DFT results

Calculations on V_O with 2 added H near the m-HfO₂(001)/a-SiO₂ interface (interface 1, 1.5 Å deep in the monoclinic HfO₂) with TASK (remark: one site in one model; the passivant doesn't stay bonded at the defect; includes a wider rearrangement of the stack; its depth differs with its charge; the same calculation in HSE06 missed its lab check) yield a (+4/+2) charge transition level above the VBM of monoclinic HfO₂ of 1.84 eV.